interstitial H near the Si(110)/SiO₂ interface, 3.4 Å into Si from interface 2, 2 Si bonds at q = +1, 1 Si bonds at q = -1 | HSE06 (remark: one site in one model; a metastable level; its depth differs with its charge; this method missed its lab check) | (+1/0) charge transition level above the Si VBM 0.93 eV | trap depth below the Si conduction band, +1/0 transition 0.19 eV | (+1/0) charge transition level above the a-SiO₂ VBM 4.53 eV | thermodynamic transition level (+1/0), energy below the conduction band minimum of amorphous SiO₂ 2.95 eV | (0/-1) charge transition level above the Si VBM 0.85 eV | trap depth below the Si conduction band, 0/-1 transition 0.27 eV
alpha-cristobalite SiO₂ (101) surface, single silanol coverage 4.9 /nm², reaction O-H* + Si2H6 → O-SiH3* + SiH4 (first ligand exchange), 1.63 nm² simulation cell | transition-state theory on r²SCAN+rVV10 (remark: this method missed its lab check on barriers; a lower path may exist) | lg(r/s⁻¹) per free surface site, gas → TS, 1 Torr, 100 °C -17.0 | lg(r/s⁻¹) per free surface site, gas → TS, 1 Torr, 200 °C -13.1 | lg(r/s⁻¹) per free surface site, gas → TS, 1 Torr, 300 °C -10.5 | lg(r/s⁻¹) per free surface site, gas → TS, 1 Torr, 400 °C -8.7 | base-10 logarithm of the rate constant (s⁻¹) at 100 °C, with the adsorbed state as the initial state -10.8 | base-10 logarithm of the rate constant (s⁻¹) at 200 °C, with the adsorbed state as the initial state -6.1
amorphous Ga-Zn mixed oxide with a molar Ga-to-Zn ratio of 1:2, Zn atom (bonded to 4 O and 1 H; to 4 O without the defect; 2.23 Å from the defect) at interstitial H (charge -1; as H on metal; nearest metals Ga at 1.5 Å, Zn at 2.2 Å, Zn at 2.3 Å, Zn at 2.9 Å and Zn at 3.4 Å) | r²SCAN (remark: such values missed their lab check; a learned potential made the glass; usually not the lowest form at this charge) | ⁶⁷Zn C_Q -27.1 MHz | asymmetry parameter η of the electric field gradient tensor 0.56
H interstitial in amorphous In-Ga-Zn-O (In:Ga:Zn = 10:1:1) | HSE06 (remark: a learned potential made the glass; not checked against measurements; some of its traps are shallow in r2SCAN, and may ionise in a larger cell) | σ[E(OH + 2 adjacent trapped e⁻) − E(hydride)] across sites for q = -1 0.36 eV
adsorbed Pd 3-mer on O-modified Ru(0001) (2×2 adlayer, θ = 1/4, hcp threefold sites), most favorable lying-down configuration | r²SCAN+rVV10 (remark: the slab's magnetism may be an artefact) | shortest Pd-Pd bond length in the cluster 2.76 angstrom | shortest distance to a surface Ru atom 2.61 angstrom | Bader charge transfer from the cluster to the support (positive when the cluster loses electrons) -0.14 e | Hirshfeld net spin population N↑ − N↓ of the cluster 0.0 μ_B | E_adh (vs. isolated cluster at its as-adsorbed geometry, positive if bound) 7.95 eV
bare amorphous InGaZnO4, C atom (in C6H16NSi; bonded to 3 H and C; one of 4 alike) of reacted SiH3(NiPr2) (split into C6H16NSi (on Ga and O) and H (on Zn)), coverage 0.86 per nm² | r²SCAN on r²SCAN+rVV10 geometries (remark: one small patch, and a learned potential made the glass; other products may be lower) | initial-state Bader charge of C (no core hole) 0.01 e | Q_Bader of C (final state, incl. core-hole charge) -1.10 e | adsorbate Bader electron gain in the core-hole state (overstates charge transfer) 0.13 | spread of initial-state C 1s binding-energy shifts over like sites (maximum minus minimum) 0.41 eV
aqueous ligand substitution [AgI(H₂O)] + I⁻ → [AgI₂]⁻ + H₂O | ωB97M-V/SMD//B3LYP-D4 with no outer waters (remark: this method missed its lab check; the method's mean absolute error on like measurements is 8.1 log units) | log10 of the stability constant at 25 °C 9.7 | ΔG°_rxn(25 °C) -55.3 kJ/mol
the aqueous oxidation of the Si-Ge bond of SiH2(GeH3)-GeH3 (a cluster model of SiGe) by H2O2, 3 further explicit waters, etchant at 1 mol/L, multistep oxidation | r²SCAN-D4/SMD//B3LYP-D4 (remark: this method missed its lab check; ωB97M-V's barriers for Ge and SiGe are far above those from measured etch rates) | maximum Gibbs energy rise from the reactants or any minimum to a later transition state at 25 °C 90.6 kJ/mol | decadic logarithm of the Eyring–Polanyi rate per bond in s⁻¹ at 25 °C with etchant at 1 mol dm⁻³ -3.1
N migration toward the Al-terminated (110) face of Al₃Ta from below, N areal density 1.4 nm⁻², from the energetically preferred site 2.15–4.3 Å below the surface to that in the top 2.15 Å | RPBE + harmonic transition-state theory on rescaled rev-vdW-DF2 geometries and vibrations (remark: not checked against measurements) | log₁₀[k(200 °C)/s⁻¹] 2.0 | log₁₀[k(300 °C)/s⁻¹] 3.9 | log₁₀[k(400 °C)/s⁻¹] 5.3
the gas-phase reaction CrO2(NH2)2 → CrO2(NH2) + NH2 | PBE0-D3(BJ) | R(Cr-N_LG) in the reactant, LG = leaving group 1.799 angstrom | total Wiberg-Mayer bond order to the leaving ligand 0.96 | inverse compliance constant of the breaking bond 347 N/m | QTAIM charge of the leaving ligand in the reactant -0.35 e | electronic dissociation energy to unrelaxed fragments 295 kJ/mol
Zr (P63/mmc), slip by 1/3[-12-10] on (10-11) | LDA on r²SCAN geometries (remark: not checked against measurements) | unstable stacking-fault energy, relaxed only along the normal 613 mJ/m²
rock-salt GaN co-doped with 8.33 at.% Mg and 8.33 at.% Si (cation basis), fully relaxed Ga₄₀Mg₄Si₄N₄₈ supercell, one special quasi-random structure | r²SCAN+rVV10 | effective coordination number of N 5.8 | mean bond length of nitrogen atoms 2.084 angstrom
Mo3Pd2N (P4132), r2SCAN structure | HSE06 | G/A (ballistic) across (001) 0.150 ×10¹⁵ S/m² | G/A (ballistic) across (110) 0.138 ×10¹⁵ S/m² | G/A (ballistic) across (111) 0.142 ×10¹⁵ S/m²
amorphous Si₂N₂O surface model with NH₂, OH and NH groups at respective areal densities of 1.7, 3.4 and 3.4 nm⁻², PH3 adsorbed, cell footprint 1.18 nm², gas pressure set to 10 Pa | transition-state theory on HSE06-D3(BJ)//r²SCAN+rVV10 (remark: not checked against measurements; one patch of a glass that a learned potential made; the slab has a lower form) | log10 of the fractional coverage of physisorbed or chemisorbed intact molecules in equilibrium with the gas at 250 °C, not counting reactions -7.0
gaseous SnH(CH3)3 | ωB97X-D3(BJ) | electric dipole moment 0.63 D
zincblende Si₀.₅Ge₀.₅, P-B pair (P(Si)–B(Ge)), chemically ordered alloy, defect charge 0 | r²SCAN (remark: such values missed their lab check; one k-point can split like atoms by about 0.3 eV) | initial-state contribution to the Si 2p XPS binding-energy shift from the pristine crystal, averaged over 3 atoms 2.7 Å from the defect centre -0.02 eV | initial-state contribution to the Ge 2p XPS binding-energy shift from the pristine crystal, averaged over 3 atoms 3.0 Å from the defect centre 0.52 eV | initial-state contribution to the Ge 2p XPS binding-energy shift from the pristine crystal, averaged over 6 atoms 4.0 Å from the defect centre -0.05 eV | initial-state contribution to the Ge 2p XPS binding-energy shift from the pristine crystal, averaged over 2 atoms 4.8 Å from the defect centre -0.03 eV | initial-state contribution to the Si 2p XPS binding-energy shift from the pristine crystal, averaged over 3 atoms 5.0 Å from the defect centre 0.12 eV | initial-state contribution to the Si 2p XPS binding-energy shift from the pristine crystal, averaged over 2 atoms 5.6 Å from the defect centre -0.11 eV
Pca2_1 HfO₂ (001) slab in vacuum (3 cation layers), P_s along c, 1 × (OH⁻ on the + face, H⁺ on the − face) adsorbed per cell of area 26 Å² | PBEsol on r²SCAN+rVV10 geometries (remark: not checked against measurements) | γ_surf (mean of both faces, relative to the crystal and free H2O at 0 K) 1.3 J/m^2 | excess energy over the bulk monoclinic (P21/c) polymorph and free H₂O molecules at 0 K 744.2 meV per cation | energy of the parent bulk crystal relative to the bulk monoclinic (P21/c) phase 60.0 meV per cation | adsorption energy ΔE_ads of H₂O on the bare slab, normalized per pair of surface charges added (negative if stabilizing) -3.436 eV
amorphous mixed oxide of indium, gallium and zinc in the atomic proportions 2:3:1, O atom (bonded to 1 In and 2 Ga; 3.52 Å from the defect) at an O vacancy holding two H (charge +2; as one H on metal and a hydroxyl; the missing O was bonded to 1 In and 2 Ga; nearest metals Ga at 2.0 Å, In at 2.0 Å, Ga at 2.5 Å, Zn at 3.5 Å and Ga at 3.5 Å) | r²SCAN (remark: such values missed their lab check; a learned potential made the glass) | ¹⁷O QCC (C_Q) 3.53 MHz | asymmetry parameter η of the electric field gradient tensor 0.45
β-phase Ga₂O₃(010) surface after hydroxylation, with areal densities of 5.8 nm⁻² for terminal OH and 5.8 nm⁻² for bridging OH, reaction O-GaMe2* + O → O-GaMe(CH2)* + OH (hydrogen abstraction by a radical; following O-H* + GaMe3 → O-GaMe2* + CH4; the grafted Ga is bonded to one O and one OH of the surface), 1.37 nm² simulation cell | HSE06-D3(BJ)//r²SCAN+rVV10 (remark: not checked against measurements; a spin crossing wasn't calculated) | forward reaction barrier from the adsorbed state 0.31 eV | TS energy vs. separated reactants -0.01 eV
gaseous PO2F, name: fluorodioxophosphorus | B2GP-PLYP-D3(BJ)//ωB97X-D3(BJ) (remark: not checked against measurements) | vertical IP 13.20 eV | adiabatic ionization energy 12.81 eV | vertical electron affinity (VEA) 0.61 eV | adiabatic EA 1.93 eV | E(neutral) − E(anion) at the anion's equilibrium geometry 3.20 eV
rocksalt magnesium oxide, Ge replacing Mg, charge state 0 | r²SCAN | average Bader charge of 6 O atoms 2.2 Å from the defect center -1.60 e | average Bader charge of 9 Mg atoms 3.0 Å from the defect center 1.68 e | average Bader charge of 3 Mg atoms 4.2 Å from the defect center 1.67 e | average Bader charge of 3 Mg atoms 4.3 Å from the defect center 1.67 e
amorphous mixed oxide of indium, gallium and zinc in the atomic proportions 1:3:2, O atom (bonded to 1 In, 1 Ga and 1 Zn; 3.76 Å from the defect) at an O vacancy holding one H (charge +1; as H on metal; the missing O was bonded to 2 In, 1 Ga and 1 Zn; nearest metals In at 2.1 Å, In at 2.2 Å, Ga at 2.2 Å, Zn at 2.6 Å and Zn at 3.6 Å) | r²SCAN (remark: not checked against measurements; a learned potential made the glass; without the cell's charged background, about 0.2 eV higher per unit of positive charge; with the core hole its sign may differ) | O 1s BE shift (initial state only) vs. mean O BE of the defect-free film -0.16 eV | initial-state chemical shift of the O 1s XPS binding energy from the same atom's defect-free value -0.03 eV
TiSi₂(001) (Strukturbericht C54, clean surface), surface Si atom (bonded to 4 Ti, and to 2 C and W of the adsorbate; 0.2 Å above the adsorbate-free surface's top heavy atom) beside intact adsorbed W(CO)6, surface coverage 0.64 nm⁻² | RPBE ΔSCF on r²SCAN+rVV10 geometries (remark: its lab check passed, but had no case like this; the thin slab distorts; the surface is metastable, as it has a lower form; at best metastable, as a reacted form is lower) | Si 2p3/2 XPS peak position on a Fermi-referenced binding-energy scale calibrated with one measured line 99.80 eV | Si 2p3/2 CLS relative to the substrate component 0.72 eV
amorphous In-Zn mixed oxide with a molar In-to-Zn ratio of 1:5, O atom (bonded to 4 Zn; 3.02 Å from the defect) at an O vacancy (charge 0; the missing O was bonded to 1 In and 4 Zn; nearest metals Zn at 1.7 Å, Zn at 1.7 Å, In at 2.3 Å, Zn at 2.3 Å and Zn at 2.4 Å) | r²SCAN (remark: not checked against measurements; a learned potential made the glass; it may ionize in a larger cell; with the core hole its sign may differ) | O 1s BE shift (initial state only) vs. mean O BE of the defect-free film -0.01 eV | initial-state chemical shift of the O 1s XPS binding energy from the same atom's defect-free value -0.11 eV
Cl substituting for Al at the metastable form of the coincidence interface of IrAl(110) with O-terminated α-quartz SiO2(0001), one solute atom per 1.27 nm², matched at 10:6 surface cells, rotated by 0°, SiO2 strained by 1.4% and -0.6% | r²SCAN (remark: not checked against measurements; an idealized interface, with no sites tried inside the SiO2; the partner has distorted; the clean interface may be only metastable; the host has moments that may be an artifact; a lower, rearranged form isn't counted; the conductor would break within itself first; the fracture surfaces are metastable; the bare oxygen-rich face may have a lower form) | energy to move a solute from a substitutional site in bulk IrAl to the IrAl fracture surface (negative if bound) -8.63 eV
amorphous In-Zn mixed oxide with a molar In-to-Zn ratio of 1:3, Zn atom (bonded to 3 O; to 4 O without the defect; 2.52 Å from the defect) at an O vacancy holding one H (charge +1; as H on metal; the missing O was bonded to 1 In and 3 Zn; nearest metals Zn at 1.9 Å, Zn at 1.9 Å, Zn at 2.5 Å, In at 2.7 Å and In at 3.3 Å) | r²SCAN (remark: such values missed their lab check; a learned potential made the glass; the structure isn't a minimum in HSE06) | ⁶⁷Zn C_Q 51.8 MHz | asymmetry parameter η of the electric field gradient tensor 0.38
beta-silicon nitride (P6₃/m), P-B pair (P(Si)–B(Si)), charge -1, spin 1/2, about C1 symmetry, nucleus: P with 4 N at 1.67 to 1.79 Å, part of the defect and with the most spin | PBEsol on HSE06 geometries (remark: this charge is never the stable one) | spin-up minus spin-down electron count in the atom's Voronoi cell 0.331 electrons
Ti single atom + 2 V_Se2 (adjacent columns) in free-standing 1H-MoSe₂ monolayer, at the preferred binding site | r²SCAN+rVV10 | magnitude of z relative to the sheet midplane 1.64 angstrom | net atomic charge of Ti from Bader analysis 1.27 e | m_Hirshfeld(Ti) 0.81 μ_B | M_tot 2 μ_B | r_min(Ti–Mo) 2.50 angstrom | r_min(Ti–Se) 2.51 angstrom
initially clean Cu(110) after adsorption of 22.3 H atoms per nm², reaction 1/2 H2(g) → H(surface), in-plane supercell area: 0.72 nm2 | RPBE//r²SCAN+rVV10 (remark: r2SCAN+rVV10 missed its lab check) | mean reaction energy between zero coverage and this coverage 0.15 eV | interval-averaged reaction energy (coverage from 16.7/nm² to the current coverage) 0.44 eV
Cl at the Σ9 (221)[1-10] symmetric tilt grain boundary in fcc Ir, most stable site, one solute atom per 0.89 nm² | r²SCAN | nearest Ir neighbor distance of the Cl solute 2.37 angstrom | q_Bader of the Cl solute -0.34 e | Voronoi volume of the Cl solute 16.5 Å³
ZrO₂ in space group Pca2₁ (No. 29), (001)-oriented film, ε = +3% (biaxial), monodomain, x1 along the long cell axis, x3 along P referenced to fluorite | r²SCAN+rVV10 (remark: not checked against measurements) | piezoelectric stress coefficient e33 -2.57 C m⁻² | piezoelectric stress coefficient e31 -3.83 C m⁻² | piezoelectric stress coefficient e32 -2.47 C m⁻² | piezoelectric stress coefficient e15 -0.73 C m⁻² | piezoelectric stress coefficient e24 0.44 C m⁻²
wurtzite Al0.83Sc0.17N with In on 2.08% of the cation sites, stress-free, one quasi-random Al39Sc8InN48 cell, single domain | HSE06 (remark: the same calculation in r2SCAN+rVV10 missed its lab check) | d33 10.1 pm/V | d31 -3.9 pm/V | d15 -2.8 pm/V | substrate-clamped piezoelectric response d33,f along c 6.66 pm/V